[r2SCAN meta-GGA] Sc4C5 (201) [No. 55], C-terminated, with ScC beneath: average surface stress (f_xx + f_yy)/2 (positive in tension) = 1.5 N/m
[r2SCAN with HSE06 band edges] AuOF [R-3], Tm on Au's site: ZPL energy for electron capture by the +1 charge state = 2.39 eV, lattice reorganization energy λ (e⁻ capture, initial q = +1) = 0.16 eV, mean phonon energy ħω for electron capture at q = +1 = 49 meV, classical barrier for nonradiative electron capture in the +1 charge state = 8.00 eV, photoluminescence peak energy for radiative recombination of a conduction-band electron with the defect in charge state +1 = 2.23 eV, PL FWHM (300 K, electron capture, initial charge +1) = 0.24 eV